Calculated properties

crystal, case, functional, remark, net Co GPC at 200 °C [atoms/nm²], net Si GPC at 200 °C [atoms/nm²]
CoSi₂ growth on the Si-terminated CoSi₂(111) surface by thermal ALD with sequential pulses of Co(iPr-MeAMD)2 and then Si₃H₈, "doses: 10 Pa for 2 s then 100 Pa for 10 s, with 5 s purges, iPr-amd: N,N'-diisopropylacetamidinate", a mean-field microkinetic model on optB88-vdW//rev-vdW-DF2 (worse than guessing on published processes), "this model missed its lab check; growth from the precursor alone may be false; the precursor already loosens a ligand as it lands; the model has no sink for the precursor's carbon, so any that stays limits growth; saturation is unsure, as dense layers rebuild the surface; no growth of CoSi2, with solid C favoured; that may be false, as this functional puts deposition too far uphill", 0.00, 0.00